DFT results

SOGGA predicts that a slab model of the (100) surface of BaZn2InSn (about 9 Å thick (on the ordered crystal's own axes), with Ag for the outermost In) has a work function of 3.27 eV. r2SCAN meta-GGA gives the (100) surface of BaIrRhP2 in I-4m2 (5.9 Å film) (remark: doubtful: the cells may differ in a second way, such as a distortion that only some of them made, so their differences needn't come from the stated change) a work function of 4.05 eV.